Calculated properties

ordered Hf0.75Zr0.25O2 in I-42m / r2SCAN (remark: doubtful: it includes the strain energy of another functional's geometry) / energy of formation -3.8 eV/atom
ordered InSe0.5S0.5 in P3m1 / LDA / energy of formation -0.5 eV/atom